First-principles data

- Co6CdHg2Si3 in Cmmm, No. 65: r2SCAN volume 12.5 Å3/atom
- In4AlP4Sb in R3m, No. 160, uniaxially strained by -0.5% along [0001]: mBEEF volume 26.2 Å3/atom
- LiMgFeO3 in Imm2: r2SCAN volume 9.0 Å3/atom
- HfZrTiSe6 in P312, No. 149, (0001) in-plane biaxial strain of +1%: r2SCAN+D3(BJ) volume 24.6 Å3/atom
- Ag2IrBr6 in Fm-3m: AM05 volume 26.6 Å3/atom
- MgMn2C in R3m: SevenNet-0 (machine-learned potential) volume 11.9 Å3/atom
- Ca3SnF2 in Cmcm, No. 63, under 0.5 GPa pressure: PBEsol volume 22.1 Å3/atom
- PdLi8 in I4/mmm, No. 139: PBEsol volume 17.1 Å3/atom
- Y4Pt4GaSn in P4/mbm, No. 127: r2SCAN volume 21.6 Å3/atom
- Pd9NiAg2 in P4/mmm, No. 123: r2SCAN (remark: doubtful) volume 15.0 Å3/atom
- Ge8H19AlCl2N2 in P21: rVV10 volume 15.3 Å3/atom
- CaSnBi2O8 in Cmmm, No. 65: r2SCAN volume 13.7 Å3/atom
- double perovskite LiLa2TaO6, under 3 GPa pressure: r2SCAN volume 12.6 Å3/atom
- ZnInGeAs3 in Cm, No. 8: r2SCAN volume 24.5 Å3/atom
- In4Sn4Bi3Sb in P-43m, at 0.5 GPa: PBEsol volume 31.9 Å3/atom
- K2Pd in P6/mmm: AM05 volume 29.1 Å3/atom
- Zr4Pt4SnGeSi2 in Pm, No. 6, uniaxially strained by +2.4% along [001]: HSE06 volume 19.8 Å3/atom
- BaSrPb in P4/nmm: SCAN volume 43.5 Å3/atom
- TaMo6Cr in Cmmm, No. 65: HISS volume 15.2 Å3/atom
- CuSn3O4 in P4mm, No. 99, (001) in-plane biaxial strain of -2%: rev-vdW-DF2 volume 16.4 Å3/atom
- Fe3Zn in R-3m, spins ferromagnetic: PBEsol volume 10.9 Å3/atom
- SnCu3O4 in Pc, No. 7: PBEsol volume 12.1 Å3/atom
- ScTiMn4 in F-43m, No. 216, UUDD spin arrangement: PBEsol volume 12.8 Å3/atom
- Ti5Al3C in P63/mcm, No. 193: PBEsol volume 14.9 Å3/atom